Calculated properties

The (110) surface of Pt4NiAg (P4/mmm) (3.9 Å film) was studied in HSE06 hybrid DFT (remark: doubtful: it includes the strain energy of another functional's geometry), where its E_surf equals 1.87 J/m^2.